At the r²SCAN level, orthorhombic Rb2KOCl (Cmcm) shows a ΔH_f of -1.55 eV atom⁻¹.
According to MACE-MPA-0 (machine-learned potential), monoclinic scandium oxide (Sc6O5) (C2/m) has a ΔH_f of -2.78 eV atom⁻¹.
According to mBEEF, tetragonal RuPtNi2 intermetallic (P4/mmm) (remark: doubtful: it includes the strain energy of another functional's geometry) has a ΔH_f of 0.01 eV atom⁻¹.
At the SOGGA level, monoclinic Sc6GeTe5 (C2/m) (remark: doubtful: it includes the strain energy of another functional's geometry) shows a ΔH_f of -1.15 eV atom⁻¹.